Simulation summary

Within r2SCAN, an O atom (of a hydroxyl; neighbours Zn at 1.99 Å (which has 4 O), Zn at 2.04 Å (6 O), In at 2.15 Å (6 O); H at 1.007 Å; 1.01 Å from the defect) at interstitial H (charge +1; as a hydroxyl; nearest metals Zn at 2.3 Å, Zn at 2.3 Å, Zn at 2.6 Å, Zn at 2.6 Å and In at 2.8 Å) in amorphous InGaZnO4 (a-InGaZnO4) (remark: such values missed their lab check; a learned potential made the glass) is found to have a quadrupole coupling C_Q of ¹⁷O of -4.29 MHz and a field-gradient asymmetry η of 0.27.